Calculated properties

Crystal & Symmetry & System & Functional & Remark & Result \\
\hline
Na2Sn2O5 & C2/m, #12 & - & MACE-MPA-0 (machine-learned potential) & - & ΔH_f -1.66 eV per atom \\
Fe5NiGa2 & I4/mmm, #139 & - & PBEsol+SOC & - & DOS within ~0.2 eV of E_F 0.695 states/eV per atom; largest local magnetic moment (spin contribution) 2.409 Bohr magnetons; highest atom-resolved orbital moment m_L in absolute value 0.067 Bohr magnetons \\
NbAuIn2 & P4/mmm, #123 & - & r²SCAN+SOC & - & volume 19.2 Å³ per atom \\
LaPtZn & P-6m2 & - & PET-OMAD-S (machine-learned potential) & doubtful: it relaxed to a cell whose proportions differ from the given one's by over 8%; without LO-TO splitting & highest-frequency Γ mode without LO–TO splitting 175 cm-1 \\
η-AuSn4 & Ccce & +1.6% uniaxial strain along [001] & LDA (VWN) & - & DOS within ~0.2 eV of E_F 0.456 states/eV per atom \\
Sc4La3BiO12 & P1, #1 & under biaxial strain of +2% in the (001) plane & PBEsol & - & volume 13.5 Å³ per atom \\
BiGaF6 & R-3 & - & LDA & - & calculated lowest direct bandgap 4.977 eV \\
MgTi2Ta & Cmmm, #65 & with the lattice vectors of MgSc2Ta & HSE06 & - & DOS within ~0.2 eV of E_F 0.484 states/eV per atom; mean Fermi velocity ⟨v_F⟩ 3.508 10⁵ m/s \\
Sn5PbS2Se2Te2 & Amm2, #38 & - & r2SCAN & - & ΔH_f -0.37 eV per atom \\
BeZnS2 & R3m & +1.6% biaxial strain in the (0001) plane & HSE06+BSE & - & n_BSE(589 nm) 2.517 \\
Ti2NAs & P6_3/mmc, #194 & with the lattice vectors of Ti2NP & r2SCAN & - & DOS within ~0.2 eV of E_F 0.290 states/eV per atom \\
Pt2Pd2Mg & Immm & - & optB88-vdW & - & DOS within ~0.4 eV of E_F 0.956 states/eV per atom \\
NaAcPb2Se4 & I4/mmm, #139 & - & PBEsol & - & single-crystal elastic constant C33 98.07 GPa; single-crystal elastic constant C44 13.00 GPa; highest Γ-point phonon frequency of the simulation cell 151.5 cm-1; Hill-averaged Poisson ratio 0.284; aggregate compressional wave velocity V_P 3.384 km/s; polycrystalline shear wave velocity 1.859 km/s \\
LiYSe2 & I41/amd & - & AM05 & - & ΔH_f -1.77 eV per atom \\
YAsO3 & R3m, #160 & - & PET-MAD-S 1.6 (machine-learned potential) & - & bulk elastic modulus 75 GPa \\
BeZnGe2As4 & I-4, #82 & [110] axis strained uniaxially by +0.5% & HSE06 & - & calculated band gap 1.27 eV \\